{"compound": "H6MgTi", "space_group": "R-3", "method": "GGA-PBEsol", "remark": "without LO-TO splitting", "ω_max(Γ) [1/cm]": 1666}
{"compound": "AuTa2", "space_group": "C2/m", "method": "vdW-DF-cx", "density of states within about 0.2 eV of the Fermi energy [states/eV per atom]": 0.821}
{"compound": "CdCu2S2Se2Si", "space_group": "Fmm2", "method": "BLYP+D3", "calculated energy gap [eV]": 0.79}
{"compound": "AsKSe3", "space_group": "Immm", "system": "keeping the KAsS3 lattice", "method": "GGA-PBEsol", "density of states within about 0.2 eV of the Fermi energy [states/eV per atom]": 0.209}
{"compound": "H2O2U", "space_group": "R-3m", "method": "TASK", "average electron effective mass [m_0]": 3.51}
{"compound": "Al2O4Sn", "space_group": "Cmcm", "method": "evGW0@r2SCAN", "calculated min. direct gap [eV]": 3.333}
{"compound": "AuCu4Ni2", "space_group": "P-1", "method": "LDA (VWN)", "density of states within about 0.2 eV of the Fermi energy [states/eV per atom]": 0.525}
{"compound": "FO4SeTl3", "space_group": "I4/mcm", "method": "r²SCAN", "volumetric mass density [g/cm^3]": 7.639, "average nearest-neighbor distance ⟨dNN⟩ [Å]": 2.162, "cell parameter a [Å]": 7.547, "lattice parameter c [Å]": 11.83, "average distance from the Tl site to its first coordination shell [Å]": 2.937}
{"compound": "InO4W", "space_group": "Cmmm", "system": "-2% axial strain in the [010] direction", "method": "r²SCAN", "remark": "doubtful: the average over energy may be far from the value at the Fermi level itself, and can even change the other way", "density of states within about 0.2 eV of the Fermi energy [states/eV per atom]": 0.210}
{"compound": "PdSi (palladium monosilicide)", "space_group": "F-43m", "method": "PBEsol+DMFT", "calculated energy gap [eV]": 0.00, "measured": "PdSi (B31, Pnma): band gap 0 eV (a metal, no gap)"}
{"compound": "Cu3Pd5", "space_group": "C2/m", "method": "r2SCAN+D3(BJ)-ATM", "volume [Å3/atom]": 13.8}
{"compound": "Al4CuRu", "space_group": "C2/m", "system": "+3% axial strain in the [100] direction", "method": "r²SCAN", "cell parameter a [Å]": 9.153, "b-axis length [Å]": 3.135, "lattice parameter c [Å]": 6.216, "volumetric mass density [g/cm^3]": 5.413, "average nearest-neighbor distance ⟨dNN⟩ [Å]": 2.572, "shortest Cu–neighbor distance in the first coordination shell [Å]": 2.563}
{"compound": "AlCdPd2Sr", "space_group": "I-4m2", "method": "TM", "calculated energy gap [eV]": 0.00}
{"compound": "Pb3Sc4O9", "space_group": "R3", "method": "DD-r2SCANH", "calculated min. direct gap [eV]": 3.685}
{"compound": "AgAl2CuS4", "space_group": "I-42m", "system": "+1.5% (001) biaxial strain", "method": "SevenNet-l3i5 (machine-learned potential)", "volume [Å3/atom]": 20.3}
{"compound": "O12Sn3SrTi4", "space_group": "Amm2", "system": "under an applied pressure of 8 GPa", "method": "GGA-PBEsol", "calculated min. direct gap [eV]": 0.808}